formula & system & theory & remark & H-Si distance at the transition state (a bond that the reaction forms) [Å] & Si-Ge distance at the transition state (a bond that the reaction forms) [Å] & Ge-H distance at the transition state (a bond that the reaction breaks) [Å] & Si-Si distance at the transition state (a bond that the reaction breaks) [Å] & lower bound on the transition state's imaginary frequency [cm-1] \\
\hline
Ge(100)-2×1:H, with a single H on every dimer atom & reaction Ge-H* + Si2H6 → Ge-SiH3* + SiH4, 1.28 nm² surface unit cell & r2SCAN+rVV10 & other bonds change too & 1.60 & 3.65 & 2.18 & 2.83 & 618 \\